Calculated properties

Compound; Symmetry; System; Functional; Result
Ag₂S(100) slab; #96; 8.9 Å thick layer; PBEsol; E_vac − E_VBM 5.43 eV
Ag₃Pt(111) slab; #221; 6.9 Å thick layer; PBEsol; work function φ 4.90 eV